1. a-InGaZnO (In:Ga:Zn = 5:1:3), O atom (bonded to 2 In, 1 Ga and 1 Zn at 1.98 to 2.29 Å), pristine, quenched model 3: r²SCAN with semicore states (remark: such values missed their lab check; a learned potential made the glass) NQCC C_Q for ¹⁷O 2.59 MHz
2. low-density amorphous InGaZnO4 (5.53 g/cm³), O atom (bonded to 3 In at 2.04 to 2.16 Å), pristine, quenched model 7: HSE06 on r²SCAN geometries (remark: such values missed their lab check; a learned potential made the glass) NQCC C_Q for ¹⁷O 3.59 MHz
3. a-InGaZnO (In:Ga:Zn = 2:3:1), O atom (bonded to 3 In and 1 Zn; 2.50 Å from the defect) at an O vacancy holding one H (charge +1; as H on metal; the missing O was bonded to 2 In, 1 Ga and 1 Zn; nearest metals Ga at 1.8 Å, In at 2.1 Å, Zn at 2.5 Å, In at 2.5 Å and In at 3.6 Å): HSE06 on r²SCAN geometries (remark: such values missed their lab check; a learned potential made the glass) NQCC C_Q for ¹⁷O 3.14 MHz
4. a-InGaZnO (In:Ga:Zn = 3:1:2), O atom (bonded to 2 In, 1 Ga and 1 Zn; 3.06 Å from the defect) at an O vacancy (charge +2; the missing O was bonded to 2 In and 2 Zn; nearest metals Zn at 1.9 Å, In at 2.2 Å, In at 2.3 Å, Zn at 2.5 Å and In at 3.6 Å): HSE06 on r²SCAN geometries (remark: such values missed their lab check; a learned potential made the glass; the sign means little, as η is near 1) NQCC C_Q for ¹⁷O 3.65 MHz
5. amorphous indium-gallium oxide (3:1 In:Ga), O atom (bonded to 3 In and 1 Ga; to 2 In and 1 Ga without the defect; 3.61 Å from the defect) at interstitial H (charge +1; as a hydroxyl; nearest metals In at 2.7 Å, In at 2.8 Å, In at 2.8 Å, In at 3.0 Å and In at 3.0 Å): HSE06 on r²SCAN geometries (remark: such values missed their lab check; a learned potential made the glass; includes a lasting rearrangement of the glass) NQCC C_Q for ¹⁷O 3.85 MHz
6. a-InGaZnO (In:Ga:Zn = 1:2:1), O atom (bonded to 1 In and 3 Zn; 3.28 Å from the defect) at an O vacancy holding one H (charge -1; as H on metal; the missing O was bonded to 1 In, 1 Ga and 1 Zn; nearest metals In at 2.0 Å, Zn at 2.1 Å, Ga at 2.6 Å, Ga at 3.2 Å and Zn at 3.5 Å): HSE06 on r²SCAN geometries (remark: such values missed their lab check; a learned potential made the glass; metals trap two of the electrons, and in HSE06 such forms are almost never as stable as charge +1; includes a lasting rearrangement of the glass) NQCC C_Q for ¹⁷O -1.53 MHz
7. a-InGaZnO (In:Ga:Zn = 4:2:3), O atom (neighbours Ga at 1.87 Å (which has 5 O), Zn at 1.97 Å (4 O), In at 2.11 Å (6 O); 3.07 Å from the defect) at an O vacancy (charge 0; the missing O was bonded to 1 In, 1 Ga and 1 Zn; nearest metals In at 1.4 Å, Zn at 1.9 Å, Zn at 2.7 Å, Ga at 3.1 Å and In at 3.4 Å): r2SCAN (remark: such values missed their lab check; a learned potential made the glass) NQCC C_Q for ¹⁷O 3.50 MHz, EFG tensor asymmetry 0.49
8. amorphous In-Zn oxide (In:Zn = 1:2), O atom (bonded to 1 In and 3 Zn; 3.47 Å from the defect) at interstitial H (charge +1; as a hydroxyl; nearest metals Zn at 2.4 Å, Zn at 2.6 Å, Zn at 2.6 Å, Zn at 2.6 Å and Zn at 2.7 Å): HSE06 on r²SCAN geometries (remark: such values missed their lab check; a learned potential made the glass; the structure isn't a minimum in HSE06) NQCC C_Q for ¹⁷O -1.40 MHz
9. amorphous form of Ga2O3, O atom (bonded to 3 Ga at 1.81 to 1.91 Å), pristine, quenched model 1: LAK on r²SCAN geometries (remark: such values missed their lab check; a learned potential made the glass) NQCC C_Q for ¹⁷O 5.28 MHz
10. a-InGaZnO (In:Ga:Zn = 3:2:1), O atom (bonded to 1 In and 2 Ga; 3.13 Å from the defect) at an O vacancy (charge 0; the missing O was bonded to 2 In and 1 Ga; nearest metals In at 1.8 Å, In at 2.3 Å, Ga at 2.6 Å, Ga at 3.0 Å and Ga at 3.3 Å): LAK on r²SCAN geometries (remark: such values missed their lab check; a learned potential made the glass; it may ionize in a larger cell) NQCC C_Q for ¹⁷O 5.58 MHz
11. amorphous In-Ga oxide (In:Ga = 2:1), O atom (bonded to 2 In and 1 Ga; 3.71 Å from the defect) at interstitial H (charge +1; as a hydroxyl; nearest metals Ga at 2.4 Å, In at 2.7 Å, Ga at 2.8 Å, Ga at 3.0 Å and In at 3.2 Å): LAK on r²SCAN geometries (remark: such values missed their lab check; a learned potential made the glass) NQCC C_Q for ¹⁷O 4.78 MHz
12. amorphous In-Zn oxide (In:Zn = 5:1), O atom (bonded to 3 In at 2.07 to 2.15 Å), defect-free, quenched sample 2: LAK on r²SCAN geometries (remark: such values missed their lab check; a learned potential made the glass) NQCC C_Q for ¹⁷O 1.78 MHz